The germanium-hydrogen pair (Ge<sub>C</sub>–H<sub>i</sub>) in cubic diamond (carbon) (net magnetization 1 μB (q = 0), 0 μB (q = -1), metastable geometry for q = 0) was studied in HISS (remark: the pair isn't bound at some charges; this method missed its lab check), where its acceptor ionization energy (0/-) equals 4.38 eV and its (0/-) CTL below the CBM equals 1.64 eV.
Within PBEsol, the band of the bend of NH bonded to two Mo and N (the higher in wavenumber of 2 such; one mode per cell) at the reacting site after the step N2H4 → NHNH2* + H* (N2H4 dissociates at a bond to H) on clean Mo(110) surface (1.1 nm² supercell) (remark: such values missed their lab check in r2SCAN+rVV10; the product may have lower forms) is found to have a harmonic vibrational frequency of 1280 cm^-1.